{"formula": "Zn-site-doped ZnO (P63mc, [Sc]/([Sc]+[Zn]) = 6.25%, N_Sc = 2.6×10²¹ cm⁻³)", "case": "neutral dopants in a periodic supercell, undoped r2SCAN lattice parameters, without SOC", "xc": "LAK on r2SCAN geometries", "remark": "not checked against measurements", "Fermi-surface band velocity as a fraction of the undoped band's, corrected for folding by the dopant superlattice": 0.99, "spectral weight of the unfolded band at the Fermi surface [%]": 96, "Sc-derived fraction of the band at the Fermi level EF [%]": 2.5, "projected weight of the undoped band on the atom to be replaced, at the Fermi surface [%]": 2.7}
{"formula": "Ru", "sg": "P6_3/mmc, hexagonal", "case": "one bromine atom captured by a single vacancy", "xc": "r2SCAN", "remark": "not checked against measurements; the small cell strains the interstitial, raising its energy", "log₁₀ cv for 50% Br trapping at 100 °C (cv in vacancies per host atom)": -112.7, "log₁₀ cv for 50% Br trapping at 400 °C (cv in vacancies per host atom)": -63.2, "log₁₀ cv for 50% Br trapping at 800 °C (cv in vacancies per host atom)": -40.2}
{"formula": "gaseous ReBr", "case": "name: rhenium monobromide", "xc": "ωB97X-D3(BJ)", "remark": "a ground state's spin is unsure", "Re–Br separation [Å]": 2.489}
{"formula": "gas-phase reaction TaF4(OSiMe3) → TaF4 + OSiMe3", "xc": "PBE0-D3(BJ)", "Ta-O bond length to the leaving ligand in the reactant [Å]": 1.824, "total Wiberg-Mayer bond index to the leaving ligand": 1.16, "relaxed force constant of the breaking bond [N/m]": 520, "QTAIM charge of the leaving ligand in the reactant [e]": -0.49, "De (frozen fragment geometries) [kJ/mol]": 589}
{"formula": "wurtzite Al0.75Sc0.25N with B on 8.33% of the cation sites", "case": "(0001) film at +1% biaxial strain, one quasi-random Al32Sc12B4N48 cell", "xc": "PBEsol", "remark": "the same calculation in r2SCAN+rVV10 missed its lab check", "εxx^∞ (x ⊥ c)": 5.35, "high-frequency relative permittivity ε∞ along c": 5.60}
{"formula": "the aqueous cleavage of the Si-C bond of Si(OH)3-CH2NH2 (a cluster model of a low-k film, as made or after a plasma) by water", "case": "3 further explicit waters, in pure water, associative path", "xc": "r2SCAN-D4/SMD//B3LYP-D4", "remark": "this method missed its lab check; the change with temperature is unreliable", "log10(k_Eyring/s⁻¹) per bond at 80 °C in pure water": -2.6, "log10(k_Eyring/s⁻¹) per bond at 160 °C in pure water": -1.2}
{"formula": "gaseous C(OH)", "case": "name: hydroxocarbon", "xc": "ωB97X-D3(BJ)", "E_ZPE [eV]": 0.375}
{"formula": "gaseous SiMeI2", "case": "name: diiodo(methyl)silicon", "xc": "r2SCAN-D4//ωB97X-D3(BJ)", "remark": "not checked against measurements", "vertical ionization potential [eV]": 7.84, "adiabatic ionization energy (AIE) [eV]": 7.04, "vertical electron affinity [eV]": 1.49, "adiabatic electron affinity Eea [eV]": 2.39, "first VDE of the corresponding monoanion [eV]": 2.94}
{"formula": "adlayer of CH3O on Si-terminated PtSi(011) (axes b < a < c)", "case": "1.58 nm² surface supercell", "xc": "rev-vdW-DF2", "remark": "the surface itself rearranges; at best metastable in rev-vdW-DF2; may be far too high, as forms that rebuild the surface were set aside", "work function Φ at 8.9 nm⁻² [eV]": 3.40, "mean atoms-in-molecules (Bader) net charge per adsorbate at 8.9 per square nanometre [e]": -0.81}
{"formula": "ZrPtGe", "sg": "Pnma, orthorhombic", "case": "at the r2SCAN equilibrium geometry, lattice constants ordered b < a < c", "xc": "PBEsol", "remark": "its Fermi surface is small, so slight doping could change this greatly", "ballistic conductance per unit area across the (001) plane [×10¹⁵ S/m²]": 0.0464, "ballistic conductance per unit area across the (100) plane [×10¹⁵ S/m²]": 0.0416, "ballistic conductance per unit area across the (010) plane [×10¹⁵ S/m²]": 0.0584, "ballistic conductance per unit area across the (110) plane [×10¹⁵ S/m²]": 0.0559, "ballistic conductance per unit area across the (101) plane [×10¹⁵ S/m²]": 0.0450, "ballistic conductance per unit area across the (011) plane [×10¹⁵ S/m²]": 0.0565}
{"formula": "a-InGaZnO4", "case": "Zn atom (bonded to 4 O; to 3 O without the defect; 2.69 Å from the defect) at interstitial H (charge +1; as a hydroxyl; nearest metals Ga at 2.5 Å, Zn at 2.5 Å, Zn at 2.7 Å, Ga at 2.7 Å and Ga at 2.8 Å)", "xc": "LAK on r2SCAN geometries", "remark": "such values missed their lab check; a learned potential made the glass; includes a lasting rearrangement of the glass", "QCC C_Q for Zn-67 [MHz]": 42.8}
{"formula": "pseudomorphic Pd on Al(100)", "case": "1 monolayer", "xc": "r2SCAN+rVV10", "work function Φ [eV]": 4.60, "d_min(first layer–Al_sub) [Å]": 2.51, "top-layer spin magnetic moment per atom (Hirshfeld, absolute value) [Bohr magnetons]": 0.00, "d-band center (εd) of the topmost layer relative to EF [eV]": -2.78}
{"formula": "monoclinic HfO2", "case": "point defect Cr_Hf, charge +2, spin 1, about C1 symmetry, nucleus: Hf with 7 O at 2.01 to 2.29 Å, 3.93 Å from the atom with the most spin", "xc": "DD-PBE0 on HSE06 geometries", "remark": "a lower, rearranged state exists", "spin density integrated over the atom's Voronoi cell [electrons]": -0.011}
{"formula": "antimonselite (Sb2Se3)", "case": "point defect Zn_Sb, substitutional on Wyckoff letter c (multiplicity 4), selenium coordination number 6, mean neighbour distance 2.95 Å", "xc": "DD-RSH-CAM", "nearest-neighbour distance dNN of Zn (neighbour: Se), charge +1 [Å]": 2.43, "Zn dopant offset from the lattice site at q = +1 [Å]": 0.75, "nearest-neighbour distance dNN of Zn (neighbour: Se), charge -1 [Å]": 2.50, "Zn dopant offset from the lattice site at q = -1 [Å]": 0.82}
{"formula": "Ba", "sg": "Im-3m, cubic", "case": "r2SCAN lattice parameters and atomic positions", "xc": "r2SCAN with spin–orbit coupling", "remark": "the structure isn't fully relaxed", "ballistic conductance per unit area across the (001) plane [×10¹⁵ S/m²]": 0.285, "ballistic conductance per unit area across the (110) plane [×10¹⁵ S/m²]": 0.289, "ballistic conductance per unit area across the (111) plane [×10¹⁵ S/m²]": 0.290}
{"formula": "Si3N4", "sg": "P6_3/m, hexagonal", "case": "β-Si3N4 structure, uniaxial strain perpendicular to (11-20), in-plane lattice parameters fixed", "xc": "PBEsol", "true stress σ at a tensile strain of 18% [GPa]": 53.4, "true stress σ at a tensile strain of 20.1% [GPa]": 55.0, "true stress σ at a tensile strain of 21% [GPa]": 55.1, "true stress σ at a tensile strain of 21.4% [GPa]": 54.7, "true stress σ at a tensile strain of 21.8% [GPa]": 54.5, "true stress σ at a tensile strain of 22.5% [GPa]": 53.2}
{"formula": "anatase TiO2 with 1 Si for Ti in 8 formula units", "case": "(001) film at -2% biaxial strain, space group P2", "xc": "LDA", "remark": "not checked against measurements", "elastic strain energy relative to the stress-free state [meV per formula unit]": 25.9, "⟨σ∥⟩ (tension positive) [GPa]": -5.9}
{"formula": "freestanding Hf0.5Zr0.5O2 membrane with (001) faces and 6 cation layers, derived from the polar oIII polymorph (Pca2_1)", "case": "alternating hafnium and zirconium planes, polar c axis, 4 H2O taken up for every 26 Å² of each face, faces designated by the polarization as cut", "xc": "one-shot HSE06 on r2SCAN+rVV10 orbitals and geometries", "remark": "not checked against measurements; the film left that phase as it relaxed, and what it became depends on the search", "surface excess energy per unit area relative to the parent crystal and gaseous H2O at 0 K, averaged over both sides [J/m2]": -0.798, "energy measured from the monoclinic (P21/c) bulk and a reservoir of free H2O at 0 K [meV per cation]": -152.9}
{"formula": "BaMg2Si2", "sg": "I4/mmm, tetragonal", "case": "r2SCAN lattice parameters and atomic positions", "xc": "HSE06", "mean Fermi velocity vF [×10⁵ m/s]": 5.46}
{"formula": "reaction Al(CH3CH(CH2)CH3)2(CH2CHCH2)* → Al(CH3CH(CH2)CH3)(CH2CHCH2)* + CH3CH(CH2)CH3* on Al/Rh-terminated RhAl(110)", "xc": "RPBE//rev-vdW-DF2", "remark": "no saddle was found on the path", "Ea,app along the proposed path (gas-phase reactant as reference) [eV]": -0.47}
{"formula": "amorphous Al2O3 with 7.2 OH per nm²", "case": "isopropoxodimethylaluminium adsorbed on a full inhibitor layer of acetic acid (bound by AcOH + OH* → C2H3O2* + H2O; 5.4 per nm²), less one molecule per cell,, 1.11 nm² cell", "xc": "ωB97M-V//r2SCAN+rVV10", "remark": "not checked against measurements; one patch of a glass that a learned potential made; the reference layer relaxed to a lower form; the slab has a lower form", "molecular adsorption energy (negative if bound) [eV]": -1.73}
{"formula": "oxygen vacancy in 3:1:1 amorphous In-Ga-Zn oxide (In:Ga:Zn cation ratio)", "case": "averaged over sites", "xc": "r2SCAN", "remark": "a learned potential made the glass; probably too shallow; leaves out levels buried in the valence band, so may be too shallow; some of its traps are shallow in r2SCAN, and may ionise in a larger cell", "occupied KS defect level relative to the CBM, charge state 0 [eV]": -0.48}
{"formula": "Si-I", "case": "Au_Si–Al_Si complex, charge -1, spin 1/2, about Cs symmetry, nucleus: Si with 4 Si at 2.32 to 2.36 Å, 4.7 Å from the atom with the most spin, mean of 2 alike", "xc": "PBEsol on HSE06 geometries", "remark": "the isotropic part lacks core polarization", "²⁹Si isotropic hyperfine coupling constant [MHz]": -11.9, "axial component b of the ²⁹Si hyperfine tensor (A∥ = a + 2b) [MHz]": -2.40}
{"formula": "polar Pca2₁ Hf0.5Zr0.5O2 containing Ga on 6.25% of cation sites together with compensating O-site vacancies on 1.56% of O sites", "case": "(111) film, biaxial strain ε = +2%, one Hf15Zr15Ga2O63 quasirandom cell, lowest-lying unconstrained +P to −P path found, 32 f.u.", "xc": "HSE06 on r2SCAN+rVV10 geometries", "remark": "not checked against measurements; its saddle is one of uniform reversal", "ferroelectric switching barrier [meV per formula unit]": 22.3}
{"formula": "ionizing collision of an electron with a free H2Se molecule producing SeH + H⁺ + 2e", "xc": "CCSD(T)//ωB97X-D3(BJ)", "remark": "not checked against measurements", "minimum energy thermochemically required for the reaction at 0 K [eV]": 16.90}
{"formula": "bare Cu(111)", "case": "reaction phenol → C6H5O* + H* (by C-H scission), 0.88 nm² cell, gas at 10 Pa", "xc": "transition-state theory on r2SCAN+rVV10", "remark": "this method missed its lab check on sticking probabilities; with estimated vibrations", "log10 of the prefactor of the reaction from the adsorbed state in s⁻¹ at 250 °C": 12.1, "log10 of the rate constant from the adsorbed state in s⁻¹ at 250 °C": -0.3}
{"formula": "interstitial H2O (molecular or as 2 OH) in a-In-Ga-Zn-O with In:Ga:Zn = 2:1:2", "xc": "HSE06 (relaxed in HSE06)", "remark": "a learned potential made the glass; not checked against measurements, and a related check on crystals missed", "standard deviation over sites beside voids of the energy as two hydroxyls less that as the whole molecule [eV]": 0.25}
{"formula": "H interstitial in amorphous In2O3", "case": "number of atoms: 180, sample index: 1, Fermi level: CBM, reference: ½H2", "xc": "HISS", "remark": "a learned potential made the glass; not checked against measurements; includes a lasting rearrangement of the glass", "lowest formation energy over all sites for a hydroxyl next to two trapped electrons at charge -1 [eV]": 0.42}
{"formula": "gaseous TiCl(NMe2)", "case": "name: chloro(dimethylamido)titanium", "xc": "B2GP-PLYP-D3(BJ)//ωB97X-D3(BJ)", "remark": "not checked against measurements; spin-contaminated", "vertical electron affinity [eV]": 0.40}
{"formula": "the gas-phase reaction Cu(dmap)2 → Cu(CH3N(CH2)CH2CH(CH3)O) + Hdmap", "case": "Hdmap: 1-dimethylamino-2-propanol, dmap: 1-dimethylamino-2-propoxide", "xc": "ωB97M-V//PBE0-D3(BJ)", "remark": "not checked against measurements", "reaction enthalpy at 298 K [kJ/mol]": 242.6}
{"formula": "reaction MoO2Cl2* + SiI3* → MoO2Cl* + SiClI3* on the Si-terminated Mo3Si(110) surface", "xc": "rev-vdW-DF2", "remark": "close to its periodic image, so may depend on the cell's size; further bonds break past the saddle", "stretched Mo-Cl bond length in the TS geometry (bond breaking) [Å]": 3.54, "Cl-Si bond length in the transition state (forming bond) [Å]": 3.33, "magnitude of the imaginary vibrational wavenumber at the saddle point, slab kept rigid [1/cm]": 36, "q_Bader(ads) at the TS [e]": -3.21, "ZPE correction to the forward barrier [eV]": -0.02}
{"formula": "In-Ga-Zn oxide (amorphous, 1:3:6 metal atomic ratio)", "case": "O atom (bonded to 2 Ga and 2 Zn at 1.99 to 2.05 Å), sample 4, generated by quenching, no defect introduced", "xc": "r2SCAN with semicore states", "remark": "such values missed their lab check; a learned potential made the glass", "electric quadrupole coupling constant C_Q of the O-17 nucleus [MHz]": 3.58}